First-principles data

With CCSD(T)//ωB97X-D3(BJ), we obtain for the abstraction reaction YCl3 + H → YCl2 + HCl in the gas phase (remark: the same calculation in ωB97M-V missed its lab check on transition metals' reaction enthalpies) a molar reaction enthalpy ΔrH at T = 298 K of 84.8 kJ/mol.
With ωB97M-V//ωB97X-D3(BJ), we obtain for the gas-phase dissociation Bi(OMe)2⁺ → Bi(OMe)⁺ + OCH3 (remark: not checked against measurements) a dissociation energy at 0 K of 2.59 eV.
Calculations on the reaction O-H* + MoO2Cl2 → O-MoO2Cl* + HCl at a full inhibitor layer of butanal (bound by butanal + H* → C4H9O*; 3.0 per nm²), less one molecule per cell, on hydroxylated m-ZrO2(-111), bridging OH coverage 4.5 nm⁻² (supercell area 1.33 nm², p_gas = 10 Pa) with transition-state theory on r2SCAN+rVV10 (remark: not checked against measurements; from a constrained structure, not a true saddle; the products lie above the transition state; with estimated vibrations) yield an Arrhenius activation energy of the reaction from the adsorbed state at 400 °C of 0.86 eV, a log10 of the prefactor of the reaction from the adsorbed state in s⁻¹ at 400 °C of 13.2, a common logarithm of the forward reaction rate coefficient (per second, from the adsorbed state) at 400 °C of 6.8 and a log10 γ (γ = reaction probability per collision) at 400 °C of 0.0.
With DD-PBE0, we obtain for N_O in amorphous In-Ga-Zn-O (In:Ga:Zn = 3:2:1) (O site originally coordinated by two Ga at 1.85 and 1.88 Å and one In at 2.20 Å) (remark: a learned potential made the glass; not checked against measurements, and a related check on crystals missed; a single hole may be bound too weakly; one site in one model) a correlation energy U of 0.49 eV.
Calculations on polar Pca2₁ HfO2 containing Gd on 12.5% of cation sites together with compensating O-site vacancies on 3.12% of O sites ((001) film, 0% biaxial strain, one Hf28Gd4O62 SQS) with LDA (remark: not checked against measurements) yield a unit-cell dimension a of 5.198 Å, a lattice constant b of 5.024 Å and a lattice parameter c of 5.071 Å.
With r2SCAN+rVV10, we obtain for P42/nmc tetragonal ZrO2 containing 6.25% lanthanum and 6.25% tantalum on the metal sites (fully relaxed, single Zr28La2Ta2O64 SQS) an average dynamical charge of La, Born (transverse) of 4.28 e, an average dynamical charge of Zr, Born (transverse) of 5.45 e, an average dynamical charge of Ta, Born (transverse) of 6.12 e and an average dynamical charge of O, Born (transverse) of -2.71 e.
With ωB97M-V/SMD//B3LYP-D4 with no outer waters, we obtain for the aqueous [Cu(C7H4O3)(H2O)4] complex (octahedral, doublet, ligand bound by 1 carboxyl O and 1 phenolic O; ligand, in any protonation state: salicylate) an E(HOMO) of -8.021 eV, a LUMO energy (may be a diffuse state) of -0.067 eV, a solvation free energy (continuum model) of -194.3 kJ/mol and a μ of 15.65 D.
Calculations on the reaction O-[C4H12NSi]* + MoO2Cl2 → O-MoOCl2(O[C4H12NSi])* at a full inhibitor layer of bis(dimethylamino)dimethylsilane (bound by SiMe2(NMe2)2 + H* → SiC4H12N* + C2H7N; 2.1 per nm²), less one molecule per cell, on amorphous SiO2 surface with an OH density of 4.1 nm⁻² (supercell area 1.45 nm², p_gas = 10 Pa) with transition-state theory on HSE06-D3(BJ)//r2SCAN+rVV10 (remark: not checked against measurements; from a constrained structure, not a true saddle; one patch of a glass that a learned potential made; the reference layer relaxed to a lower form; the slab has a lower form; with estimated vibrations) yield a common logarithm of the forward reaction rate coefficient (per second, from the adsorbed state) at 400 °C of 0.2.
With rev-vdW-DF2, we obtain for the α-Al2O3(0001)-supported Ag_3 cluster (bare support) (unreacted with the surface) (remark: the same calculation in r2SCAN+rVV10 missed its lab check; the flat form isn't level) an energy of the heaped or upright form less the flat-lying form of 0.16 eV.
With r2SCAN+rVV10, we obtain for free-standing single layer of 1T-SnSe2 with one adsorbed titanium atom (remark: depends on the cell's size; a carrier spreads over the cell; such values missed their lab check) a (2+/+) double donor level above the valence band of 0.18 eV, a (2+/+) double donor level below the conduction band of 0.92 eV and a (+2/+1) charge transition level relative to the vacuum level of -6.15 eV.
Calculations on the SiF2I2* → SiF2I* + I* step on the Si-terminated IrSi(011) slab (axes b < a < c) with harmonic transition-state theory on optB88-vdW//rev-vdW-DF2 (remark: the same calculation in rev-vdW-DF2 missed its lab check on barriers) yield a log10 of the forward rate constant in s⁻¹ at 200 °C of 11.2, a log10 of the forward rate constant in s⁻¹ at 300 °C of 11.5, a log10 of the forward rate constant in s⁻¹ at 400 °C of 11.8, a log10 kb (s⁻¹ per site, unit coverages) at 300 °C of -3.8 and a common logarithm of the reaction probability per molecule striking the surface from the gas at 300 °C of -0.1.
Calculations on a C atom (in C4H9S; bonded to 2 H and 2 C; the lower in binding energy of 2 such) of reacted BuSH (split into C4H9S (on Mo) and H (on Mo)) on pristine Mo(110) (coverage 0.89 × 10¹⁴ cm⁻²) with PBEsol ΔSCF on r2SCAN+rVV10 geometries (remark: not checked against measurements; other products may be lower) yield a core-level C 1s binding-energy shift (relative to C bonded to 2 H and 2 C in gaseous BuSH, 1.52 and 1.53 Å from its heavy neighbours, after adding the adsorbate-free surface's work function) of -1.21 eV.
With CCSD(T)//ωB97X-D3(BJ), we obtain for the gas-phase dissociative electron attachment e⁻ + Te(NMe2)(OH) → Te(NMe2) + OH⁻ (remark: not checked against measurements) a thermochemical reaction threshold ΔE(0 K) of 1.02 eV.
With r²SCAN, we obtain for an In atom (bonded to 5 O; 3.50 Å from the defect) at interstitial H (charge +1; as a hydroxyl; nearest metals Zn at 2.4 Å, In at 2.6 Å, Zn at 2.6 Å, Zn at 2.8 Å and In at 2.9 Å) in amorphous InGaZnO4 of low density (5.24 g/cm³) (remark: not checked against measurements; a learned potential made the glass; without the cell's charged background, about 0.2 eV higher per unit of positive charge; with the core hole its sign may differ) an In 1s binding energy shift in the initial-state approximation, relative to the In mean in the pristine film of 0.13 eV and a defect-induced initial-state shift in the In 1s binding energy of the same atom of 0.11 eV.
Calculations on layered hexagonal (held flat) ZnO with uncompensated vacancies on 4.17% of the O sites (stress-free, Zn48O46 cell) with r2SCAN+rVV10 yield a cell volume normalised by the number of cation sites of 22.13 Å³ and a c/a ratio of 1.318.
With RPBE//r2SCAN+rVV10, we obtain for the reaction AsH2C(CH3)3(g) → AsHC(CH3)3* + H* (dissociative adsorption; AsHC(CH3)3 goes to the Si atom and H to the Ge atom) at neighbouring atoms of two dimers in one row (bare Si and bare Ge) on clean Si(001)-2×1 (2.36 nm² cell) (remark: not checked against measurements) an energy of adsorption before reaction, with negative values for bound states of -0.52 eV.
Calculations on the reaction Co* + Hacac(g) → Co(acac)* + H* (on O) at a top Co atom (originally bonded to 5 O) on CoO(100) at zero adsorbate coverage (1.42 nm² surface cell) with HSE06-D3(BJ)//r2SCAN+rVV10 (remark: not checked against measurements) yield a reaction energy of the ligand uptake step of -1.39 eV.
Calculations on the point defect Bi_Si in beta-silicon nitride (global-minimum configuration found for each charge state) with r²SCAN (remark: not checked against measurements) yield a ΔV_rel (q = -1, EF = EV) of 11.0 Å³, a defect relaxation volume in charge state -1 at EF = E_CBM of 8.7 Å³, a biaxial strain coefficient of the formation energy ((001) plane, tensile strain positive) in charge state -1, Fermi energy at the valence-band maximum of -395 meV/%, a dE_f/dε for uniaxial stress ∥ [100] (ε > 0 in tension, q = -1, EF = E_VBM, min. over orientations) of -286 meV/% and a max ∂E_form/∂ε for [100] uniaxial stress, tension positive, maximum taken over orientations, charge state q = -1, εF = VBM of 39 meV/%.
With RPBE//rev-vdW-DF2, we obtain for an adlayer of NO on Si-terminated NiSi2(111) (1.15 nm² cell) (remark: not checked against measurements; the surface itself rearranges; lies above a mixture of thinner and denser layers in rev-vdW-DF2) an average E_ads at 3.5 adsorbates/nm², negative for exothermic adsorption of -0.98 eV and an average E_ads at 5.2 adsorbates/nm², negative for exothermic adsorption of -1.16 eV.
Calculations on Mg dopant on the Al sublattice at the (21-30)-plane 180° domain wall in wurtzite AlN (inversion domain boundary (IDB*) stepping via migration of its kinks, kink spacing 2½ cells, -2% biaxial strain normal to the polar axis, q = -1, 81 Å² of wall per defect) with HSE06 on r2SCAN+rVV10 geometries (remark: not checked against measurements) yield a pristine-wall migration barrier for the same area of wall of 1.235 eV.
With a collision-limit estimate on ωB97M-V//PBE0-D3(BJ) with Lindemann falloff, we obtain for the gas-phase reaction HF → F + H (remark: not checked against measurements) a common logarithm of an upper bound to k in s⁻¹ at 300 °C, N2 bath gas at 100 Pa of -43.9.
Calculations on the gas-phase dissociative ionization e⁻ + GaCl2(NH2) → GaCl(NH2) + Cl⁺ + 2 e⁻ with CCSD(T)//ωB97X-D3(BJ) (remark: not checked against measurements) yield a thermochemical reaction threshold ΔE(0 K) of 17.28 eV.
With r2SCAN+rVV10, we obtain for a free-standing (010) film of 6 cation layers cut from antipolar orthorhombic (Pbca) Hf0.5Zr0.5O2 (indexed on a 10.0 × 5.2 × 5.1 Å cell, Hf and Zr in alternate planes, bare) (remark: this method missed its lab check) a cation layer 1–2 spacing change vs. bulk (layer 1 on the higher-E_vac side) of -3.9 %, a cation layer 2–3 spacing change vs. bulk (layer 1 on the higher-E_vac side) of 0.5 %, a cation layer 3–4 spacing change vs. bulk (layer 1 on the higher-E_vac side) of -0.1 %, a cation layer 4–5 spacing change vs. bulk (layer 1 on the higher-E_vac side) of 0.7 % and a cation layer 5–6 spacing change vs. bulk (layer 1 on the higher-E_vac side) of -2.5 %.
Calculations on the etch step (*Si)SiF3 + F(g) → *Si• + SiF4(g) (F• breaking the last Si-Si back bond; once the site has reacted with 2 HF) on Si(110), with one H on each top Si atom (1.25 nm² cell) with rev-vdW-DF2//r2SCAN+rVV10 (remark: not checked against measurements) yield an energy of the separated products relative to the separated reactants of -5.39 eV, an energy change from the separated reactants to the products as adsorbed, desorption not included of -5.59 eV and a product desorption energy of 0.20 eV.